formula  symmetry  system  method  remark  result
niobium metal  Im-3m  Br<sub>Nb</sub> center  PBEsol + defect scattering theory  -  residual resistivity increase per at.% of defects, dilute limit 5.95 μΩ cm per at.%
amorphous In-Ga-Zn-O (In:Ga:Zn = 4:2:3)  -  O atom (bonded to 2 In, 1 Ga and 1 Zn; 3.52 Å from the defect) at an O vacancy (charge 0; the missing O was bonded to 1 In, 1 Ga and 1 Zn; nearest metals In at 1.4 Å, Zn at 1.9 Å, Zn at 2.7 Å, Ga at 3.1 Å and In at 3.4 Å)  LAK on r2SCAN geometries  such values missed their lab check; a learned potential made the glass; the sign means little, as η is near 1  ¹⁷O C_Q 3.10 MHz